wurtzite aluminum nitride, interstitial Al, charge 0, spin 1/2, about Cs symmetry, nucleus: Al with 4 N at 1.87 to 1.91 Å, 2.83 Å from the atom with the most spin
functional: hybrid DFT (HSE06)
quadrupole coupling constant CQ(²⁷Al): -2.33 MHz
nuclear quadrupole coupling asymmetry η: 0.06
∫(ρ↑ − ρ↓) dV over the atom's Voronoi cell: 0.008 electrons
Ns↑ − Ns↓ in the atom's PAW sphere: 0.002 electrons
p-orbital spin population in the atom's PAW sphere: 0.002 electrons
atomic d spin population ρd (PAW sphere): 0.001 electrons

gaseous Ta(NH2)2⁺, triplet, cation of: diamidotantalum
functional: B2GP-PLYP-D3(BJ)//ωB97X-D3(BJ)
remark: the singlet is spin-contaminated, so the true gap may differ much; a ground state's spin is unsure
electronic energy difference (singlet minus triplet): 0.07 eV

P21/c HfO2 with 6.25% of the cations replaced by Lu and 6.25% by Ta, stress-free, one quasi-random Hf28Lu2Ta2O64 cell
functional: DFT (LDA)
remark: not checked against measurements
mean high-frequency relative permittivity: 5.03

tantalum hemicarbide [P-3m1], vacancy-assisted Ru migration, on Ta's site, paired with a vacancy of Ta
functional: DFT (r2SCAN)
remark: a structure wasn't relaxed in its final electronic state
Bader atomic charge of ruthenium in the transition-state configuration: -0.79 e
Ru magnetic moment at the saddle point: 0.71 μ_B
defect relaxation volume in the saddle-point configuration: -3.2 Å3
shortest Ru-Ta interatomic distance at the saddle point: 2.44 angstrom
shortest Ru-C interatomic distance at the saddle point: 3.00 angstrom

the gas-phase dissociative electron attachment e⁻ + P(OMe)2 → P(OMe) + OCH3⁻
functional: PBE0-D3(BJ)//ωB97X-D3(BJ)
remark: not checked against measurements
0 K thermochemical limit for the reaction: 2.05 eV

fcc lithium, r2SCAN structure
functional: HSE06 + Boltzmann transport with a constant mean free path
remark: not checked against measurements
transverse Lorentz-force magnetoresistance Δρ/ρ (mean over three axes, B × MFP = 100 T nm): 0.017 %
transverse Lorentz-force magnetoresistance Δρ/ρ (mean over three axes, B × MFP = 1000 T nm): 0.56 %
longitudinal orbital magnetoresistance Δρ/ρ at Bℓ = 100 T nm, averaged over three axes: 0.023 %
longitudinal orbital magnetoresistance Δρ/ρ at Bℓ = 1000 T nm, averaged over three axes: 0.64 %

(0001) surface of β-Si3N4 bearing 6.0 NH2 and 6.0 NH per square nanometer, band of the symmetric N-C stretch of CH3 bonded to N (mixed with the rock of CH3 bonded to N; 3 modes per cell) at the reacting site after the step N-H* + Hf(NMe2)4 → N-Hf(NMe2)3* + HNMe2, 1.5 nm² cell
functional: r2SCAN+rVV10
remark: such values missed their lab check in r2SCAN+rVV10; the product may have lower forms
mean harmonic wavenumber weighted by IR intensity: 971 cm^-1
harmonic frequency with H replaced by D: 834 cm^-1

the gas-phase ligand exchange BBr3 + AlCl3 → BBr2Cl + AlBrCl2
functional: ωB97X-D3(BJ)
entropy of the singlet transition state for step 1 of 2 relative to the separated reactants at 298 K and 1 bar: -162.0 J/(mol K)
zero-point part of the activation enthalpy with respect to the separated reactants in step 1 of the 2-step singlet mechanism: 0.8 kJ mol⁻¹

gas-phase dissociation RhCp(N2)⁺ → Rh(N2)⁺ + Cp
functional: ωB97M-V//ωB97X-D3(BJ)
remark: not checked against measurements; far from the other functionals
energy change on dissociation at 0 K: 3.75 eV

lithium–chlorine neutral-atom pair in isolation, lowest electronic state found
functional: scalar-relativistic r2SCAN
HOMO energy at 0.6 Å: -4.95 eV
HOMO energy at 0.7 Å: -4.60 eV
HOMO energy at 0.8 Å: -4.29 eV
HOMO energy at 0.9 Å: -3.86 eV
HOMO energy at 1 Å: -3.90 eV
HOMO energy at 1.1 Å: -4.77 eV

CH3CH2OH on clean Cu(111), coverage 1.14 per nm², intact
functional: RPA@PBEsol//r2SCAN+rVV10
remark: this method missed its lab check
adsorption energy E_ads (negative = exothermic): -0.34 eV

α-alumina [R-3c], Ga at the Al position paired with C at the O position, charge -2, C1 symmetry, local vibrational mode: the highest of 2
functional: DFT (r2SCAN)
remark: its lab check passed, but had no case like this; the structure may be metastable in r2SCAN
ν_harm: 1009 cm^-1
harmonic vibrational wavenumber after ¹²C → ¹³C isotopic substitution of the defect's C: 976 cm^-1